Computed values

compound  symmetry  system  method  remark  result
cubic Y2O3  Ia-3  F on O's site, net spin 1 μB at charge 0 and 0 μB at charge -1, in a metastable form at charge -1  r2SCAN  a lower electronic state was found; one charge would lose its carrier to a band; the host also self-traps holes; such energies were too low in their lab check  vertical emission energy if radiative (hole capture at charge -1) 3.97 eV
monoclinic gallium oxide  -  point defect Na<sub>Ga</sub>, on Ga bonded to 6 O at 2.00 Å on average, magnetization 2 μB per cell at charge +2 and 1 μB per cell at charge +1  HSE06  such energies were too low in their lab check  vertical emission energy if radiative (electron capture at charge +2) 2.48 eV
Si2N2O  Cmc21  Bi on Si's site, net spin 0 μB at charge +1 and 1 μB at charge 0  HSE06  such energies were too low in their lab check  vertical emission energy if radiative (electron capture at charge +1) 3.50 eV; vertical photoionization energy (electron release from charge 0) 5.85 eV; vertical emission energy if radiative (hole capture at charge 0) 0.75 eV; vertical photoionization energy (hole release from charge +1) 3.09 eV
cubic diamond (carbon)  -  substitutional vanadium, spin magnetic moments of 0 and 1 μB in charge states +1 and 0, respectively  HSE06  such energies were too low in their lab check  vertical emission energy if radiative (electron capture at charge +1) 3.19 eV; vertical photoionization energy (electron release from charge 0) 4.31 eV; vertical emission energy if radiative (hole capture at charge 0) 0.98 eV; vertical photoionization energy (hole release from charge +1) 2.10 eV
silicon-I  -  C<sub>i</sub>–Au<sub>Si</sub> center, spin magnetic moments of 0 and 1 μB in charge states -1 and -2, respectively  r2SCAN  the same atoms are lower as another defect; the spin is unsure; may be a broken-symmetry spin state; one charge would lose its carrier to a band; such energies were too low in their lab check  vertical emission energy if radiative (hole capture at charge -2) 0.77 eV
baddeleyite (zirconia)  -  point defect Zr<sub>i</sub>, spin magnetic moments of 0 and 1 μB in charge states +2 and +1, respectively  r2SCAN  a lower electronic state was found; the host also self-traps holes; such energies were too low in their lab check  vertical emission energy if radiative (hole capture at charge +1) 2.51 eV; vertical photoionization energy (hole release from charge +2) 3.89 eV
4H-silicon carbide  P6<sub>3</sub>mc, no. 186  point defect Al<sub>C</sub>, C(k) site, total magnetization 0 μ_B (q = +5) and 1 μ_B (q = +4)  DD-r2SCAN  it has rearranged away from the named sites; an unsure charge correction; such values missed their lab check  vertical emission energy if radiative (electron capture at charge +5) 2.93 eV; vertical photoionization energy (hole release from charge +5) 0.57 eV
h-boron nitride  P6<sub>3</sub>/mmc, no. 194  point defect O<sub>N</sub>, spin magnetic moments of 0 and 1 μB in charge states +1 and 0, respectively  DD-r2SCAN  such values missed their lab check  vertical emission energy if radiative (electron capture at charge +1) 0.58 eV; vertical photoionization energy (electron release from charge 0) 3.07 eV; vertical emission energy if radiative (hole capture at charge 0) 3.67 eV; vertical photoionization energy (hole release from charge +1) 6.16 eV
HfZrO4  Pc  Sb on Hf's site, net spin 0 μB at charge +1 and 1 μB at charge 0  DD-r2SCAN  one charge is never the lowest (negative U); such values missed their lab check  vertical emission energy if radiative (electron capture at charge +1) 0.64 eV; vertical photoionization energy (electron release from charge 0) 3.89 eV
α-alumina  R-3c, no. 167  V<sub>O</sub>–C<sub>Al</sub> center, spin magnetic moments of 1 and 2 μB in charge states 0 and -1, respectively  HISS  it has rearranged away from the named sites; one charge is never the lowest (negative U); the same atoms are lower as another defect; such values missed their lab check  vertical emission energy if radiative (electron capture at charge 0) 0.28 eV; vertical photoionization energy (electron release from charge -1) 6.62 eV; vertical emission energy if radiative (hole capture at charge -1) 2.82 eV; vertical photoionization energy (hole release from charge 0) 9.17 eV
InGaZnO4  P2/m  Li on Zn's site next to Si on Ga's site, with its cations ordered, net spin 1 μB at charge +1 and 0 μB at charge 0  DD-r2SCAN  such values missed their lab check  vertical emission energy if radiative (electron capture at charge +1) 1.47 eV; vertical photoionization energy (hole release from charge +1) 2.62 eV
alpha-quartz silica  P3<sub>2</sub>21, no. 154  H<sub>i</sub>–C<sub>Si</sub> center, total magnetic moment 0 μB for q = +1 and 1 μB for q = 0, metastable configuration at q = +1  HSE06  it has rearranged away from the named sites; one charge is never the lowest (negative U); such energies were too low in their lab check  vertical emission energy if radiative (electron capture at charge +1) 0.82 eV; vertical photoionization energy (electron release from charge 0) 5.61 eV; vertical emission energy if radiative (hole capture at charge 0) 2.22 eV; vertical photoionization energy (hole release from charge +1) 7.01 eV
rutile titanium dioxide  P4<sub>2</sub>/mnm, no. 136  point defect Al<sub>Ti</sub>, spin magnetic moments of 1 and 0 μB in charge states 0 and -1, respectively  HISS  depends on the cell's size; such values missed their lab check  vertical emission energy if radiative (electron capture at charge 0) 1.64 eV
A-type lanthanum oxide  -  point defect N<sub>O</sub>, spin magnetic moments of 1 and 0 μB in charge states +2 and +1, respectively  HISS  one charge is never the lowest (negative U); the host also self-traps holes; such values missed their lab check  vertical emission energy if radiative (hole capture at charge +1) 1.30 eV; vertical photoionization energy (hole release from charge +2) 3.97 eV
bixbyite In2O3  Ia-3  Mo on In's site next to a vacancy of In, on the In site with 6 O neighbours at a mean 2.19 Å and the In site with 6 O neighbours at a mean 2.19 Å, net spin 0 μB at charge +2 and 1 μB at charge +1, in a metastable form at charge +1  r2SCAN  one charge is never the lowest (negative U); the host also self-traps holes; such energies were too low in their lab check  vertical emission energy if radiative (hole capture at charge +1) 0.65 eV
wurtzite GaN  P63mc  Mn on Ga's site next to Sn on Ga's site, net spin 3 μB at charge +2 and 4 μB at charge +1  DD-r2SCAN  the pair isn't bound at some charges; such values missed their lab check  vertical emission energy if radiative (electron capture at charge +2) 2.38 eV; vertical photoionization energy (electron release from charge +1) 3.65 eV; vertical photoionization energy (hole release from charge +2) 1.31 eV
HfO2  Pca21  Sc on Hf's site, net spin 2 μB at charge +1 and 1 μB at charge 0  r2SCAN  the same atoms are lower as another defect; one charge would lose its carrier to a band; such energies were too low in their lab check  vertical emission energy if radiative (electron capture at charge +1) 4.24 eV; vertical photoionization energy (hole release from charge +1) 0.70 eV
w-aluminum nitride  -  point defect Sb<sub>N</sub>, spin magnetic moments of 0 and 1 μB in charge states +6 and +5, respectively  HSE06  one charge is never the lowest (negative U); an unsure charge correction; such energies were too low in their lab check  vertical emission energy if radiative (electron capture at charge +6) 3.66 eV; vertical photoionization energy (hole release from charge +6) 1.93 eV
zinc-blende GaAs  F-43m  Na on Ga's site, net spin 0 μB at charge 0 and 1 μB at charge -1  HISS  the spin is unsure; may be a broken-symmetry spin state; such values missed their lab check  vertical emission energy if radiative (electron capture at charge 0) 1.10 eV; vertical photoionization energy (hole release from charge 0) 0.62 eV
wurtzite ZnO  P63mc  Ag on Zn's site next to a vacancy of Zn, net spin 0 μB at charge -1 and 1 μB at charge -2  HSE06  such energies were too low in their lab check  vertical emission energy if radiative (electron capture at charge -1) 0.66 eV; vertical photoionization energy (electron release from charge -2) 1.93 eV; vertical emission energy if radiative (hole capture at charge -2) 0.61 eV; vertical photoionization energy (hole release from charge -1) 1.88 eV
bixbyite scandium oxide  -  point defect N<sub>O</sub>, spin magnetic moments of 1 and 0 μB in charge states +2 and +1, respectively  DD-r2SCAN  such values missed their lab check  vertical emission energy if radiative (electron capture at charge +2) 2.94 eV; vertical photoionization energy (electron release from charge +1) 5.69 eV; vertical emission energy if radiative (hole capture at charge +1) 1.02 eV; vertical photoionization energy (hole release from charge +2) 3.77 eV
zinc-blende SiGe  -  V<sub>Si</sub>–P<sub>Si</sub> center, ordered compound, not a random alloy, M<sub>tot</sub>(q = 0) = 1 μB, M<sub>tot</sub>(q = -1) = 2 μB  DD-r2SCAN  the spin is unsure; the same atoms are lower as another defect; such values missed their lab check  vertical emission energy if radiative (electron capture at charge 0) 0.49 eV; vertical photoionization energy (electron release from charge -1) 0.73 eV; vertical emission energy if radiative (hole capture at charge -1) 0.37 eV; vertical photoionization energy (hole release from charge 0) 0.61 eV
beta-silicon nitride  -  V<sub>N</sub>–C<sub>Si</sub> center, N sublattice position coordinated by 3 Si atoms, mean separation 1.74 Å, total spin magnetization 1 μB (charge state 0), 0 μB (charge state -1), metastable state of the 0 defect  HSE06  such energies were too low in their lab check  vertical emission energy if radiative (electron capture at charge 0) 1.22 eV; vertical photoionization energy (electron release from charge -1) 3.38 eV; vertical emission energy if radiative (hole capture at charge -1) 2.39 eV; vertical photoionization energy (hole release from charge 0) 4.54 eV
germanium-I  -  V<sub>Ge</sub>–As<sub>Ge</sub> center, spin magnetic moments of 1 and 0 μB in charge states -2 and -3, respectively  HISS  such values missed their lab check  vertical emission energy if radiative (electron capture at charge -2) 0.13 eV; vertical photoionization energy (electron release from charge -3) 0.36 eV; vertical emission energy if radiative (hole capture at charge -3) 0.70 eV; vertical photoionization energy (hole release from charge -2) 0.93 eV
hafnium silicate  I4<sub>1</sub>/amd, no. 141  point defect Fe<sub>Hf</sub>, total magnetic moment 7 μB for q = +1 and 6 μB for q = 0, metastable configuration at q = +1  HSE06  the spin is unsure; such energies were too low in their lab check  vertical emission energy if radiative (electron capture at charge +1) 5.80 eV; vertical photoionization energy (hole release from charge +1) 1.44 eV
tetragonal rutile tin dioxide  -  substitutional vanadium impurity at the tin site, spin magnetic moments of 1 and 0 μB in charge states +2 and +1, respectively  HSE06  such energies were too low in their lab check  vertical emission energy if radiative (electron capture at charge +2) 1.41 eV; vertical photoionization energy (hole release from charge +2) 1.45 eV
zinc-blende ZnSe  -  point defect Au<sub>Zn</sub>, spin magnetic moments of 2 and 1 μB in charge states +1 and 0, respectively  HSE06  such energies were too low in their lab check  vertical emission energy if radiative (electron capture at charge +1) 2.12 eV; vertical photoionization energy (hole release from charge +1) 0.30 eV
zinc-blende gallium phosphide  -  point defect Pd<sub>Ga</sub>, spin magnetic moments of 3 and 2 μB in charge states 0 and -1, respectively  DD-r2SCAN  the spin is unsure; such values missed their lab check  vertical emission energy if radiative (electron capture at charge 0) 1.33 eV; vertical photoionization energy (electron release from charge -1) 1.71 eV; vertical emission energy if radiative (hole capture at charge -1) 0.65 eV; vertical photoionization energy (hole release from charge 0) 1.02 eV
cubic indium phosphide  F-43m, no. 216  point defect In<sub>i</sub>, spin magnetic moments of 0 and 1 μB in charge states +3 and +2, respectively  r2SCAN  such energies were too low in their lab check  vertical emission energy if radiative (electron capture at charge +3) 0.52 eV; vertical photoionization energy (electron release from charge +2) 0.84 eV; vertical emission energy if radiative (hole capture at charge +2) 0.20 eV; vertical photoionization energy (hole release from charge +3) 0.51 eV
alpha-quartz GeO2  P3121  Al on Ge's site, net spin 2 μB at charge +1 and 1 μB at charge 0, in a metastable form at charge +1  HISS  such values missed their lab check  vertical emission energy if radiative (electron capture at charge +1) 4.25 eV; vertical photoionization energy (hole release from charge +1) 2.66 eV